KBr(100)/BaSiO3(001)
functional: r2SCAN+rVV10
work of separation: 0.30 J/m²
shortest distance across: 2.71 Å
interface dipole: 0.35 eV

amorphous Zn0.9Hf0.1O1.1 on GaN
functional: r2SCAN with hybrid band edges
remark: a learned potential made the glass
hole barrier: 0.689 eV

Na3As(10-10) deposited on Ca2V2O7(001)
functional: r2SCAN+rVV10 with HSE06 band edges
valence offset (film less substrate): 3.59 eV
conduction offset (film less substrate): -0.20 eV

YNi2(110)/Sb2Se3(100)
functional: r2SCAN+rVV10
shortest distance across: 2.29 Å
interface dipole: -0.45 eV

TiB(101) contact to Ag4SiO4(101)
functional: r2SCAN+rVV10 with HSE06 band edges
remark: this method failed a lab check: a barrier's change between two metals on one substrate
electron barrier: 0.36 eV
hole barrier: 1.44 eV

TiO2(101) (I41/amd)/ScAlN2(100) [wurtzite (11-20)]
functional: r2SCAN+rVV10
work of separation: 1.64 J/m²
shortest distance across: 1.83 Å
interface dipole: 2.01 eV

a-Ga0.5Si0.5O1.07N0.46 gate dielectric on 4H-SiC
functional: dielectric-dependent PBE0
remark: a learned potential made the glass
calculated insulator gap: 5.291 eV

Bi_Si substitutional impurity at the PtSi(001)∥Si(001) interface, at a coverage of 0.84 × 10¹⁴ atoms cm⁻²
functional: r2SCAN
remark: the Fermi level reaches a band edge; an idealized interface; this method failed its lab check
shift of the electron barrier (doped less clean): -0.17 eV

Ga in place of Si at the interface of Er3Si5(0001) on Si(111), 0.65×10¹⁴ per cm²
functional: r2SCAN
remark: a nearly equal site gives another shift; an idealized interface; this method failed its lab check
shift of the electron barrier (doped less clean): 0.10 eV

Fddd Ag2SeO4(011) on Pnma LaYO3(100)
functional: r2SCAN+rVV10
work of separation: 1.24 J/m²
shortest distance across: 2.12 Å
interface dipole: 0.22 eV

Ba2PbO4(001) deposited on tetragonal GeO2(100)
functional: r2SCAN+rVV10 with HSE06 band edges
valence offset (film less substrate): 3.08 eV
conduction offset (film less substrate): 1.74 eV

a-Hf0.7Si0.3O2 gate dielectric on single-layer MoTe2
functional: dielectric-dependent PBE0
remark: a learned potential made the glass; this method failed its lab check
calculated insulator gap: 6.900 eV